First-principles data

- Pt4Ag2InGa (space group P4/mmm), biaxially strained by +2% in the (001) plane: PET-MAD-S 1.6 (machine-learned potential) strain energy per atom 5.984 meV/atom, average in-plane stress (tensile positive) 2.780 GPa
- Pb3Au2Zn2P4 (space group P-3m1), shear strain of +3.6% between the [11-20] and [0001] directions: GGA-PBEsol reflectance at 589 nm 56.11 %, real part of the complex refractive index at 589 nm 4.359, absorption index k at 589 nm 3.318, real part of the complex refractive index at 193 nm 1.030, absorption index k at 193 nm 2.084
- Fe2PdMn6 (space group C2/m), -0.8% biaxial strain in the (001) plane: GGA-PBEsol (remark: not the ground state; doubtful) magnetic moment per atom 0.19 μ_B/atom
- ScCu7O12 (space group Im-3), biaxially strained by +1.5% in the (110) plane: r²SCAN mean atomic volume 9.4 Å^3/atom
- In2AlGaP2As2 (space group P1): PET-OMat-S (machine-learned potential) mean atomic volume 25.0 Å^3/atom
- Ag4Cu3Al (space group I4/mmm), uniaxial strain ε = +1.2% along [001]: r²SCAN mean atomic volume 14.8 Å^3/atom
- Ga4BP5 (space group R3m), at 3 GPa: AK13 calculated E_gap 1.07 eV
- V3RhGaTe8 (space group R3m): r²SCAN magnetic moment per atom 0.36 μ_B/atom